{"compound": "amorphous indium gallium zinc oxide with an atomic ratio of In:Ga:Zn = 1:3:6", "system": "metal atom (of those within 4 Å) whose 1s level changes most at interstitial H (charge +1)", "method": "r2SCAN ΔSCF", "remark": "not checked against measurements; a learned potential made the glass; some sites aren't minima in HSE06; some sites include a lasting rearrangement of the glass", "1-standard-deviation spread of the Zn 2p XPS chemical shift over the 22 sites at which that atom is zinc [eV]": 0.39}